First-principles data

## CaCu2Al (P63/mmc)
DFT (r2SCAN) results
calculated energy band gap: 0.00 eV

## MnAg4 (I4/m)
DFT (r2SCAN) results
calculated density: 9.54 g cm⁻³
formation energy with respect to competing phases: 27 meV/atom
cohesive energy of the solid: 2.92 eV/atom
N(E_F): 0.31 per eV per atom

## KPtIr2O6 (Cmmm)
DFT (PBEsol) results
magnetization M: 0.00 μ_B/atom

## Cu4BeP2 (Ibam)
DFT (r2SCAN) results
current spin polarization P (majority minus minority): 0.00 %
lowest plasma frequency ω_p along any direction: 1.59 eV
maximum plasma frequency over all directions: 2.31 eV
ρλ product: 49.2 10⁻¹⁶ Ω m²
minimum ρλ over the transport axes: 38.0 10⁻¹⁶ Ω m²
resistivity scaling figure of merit ρ_0 × λ (worst axis): 77.3 10⁻¹⁶ Ω m²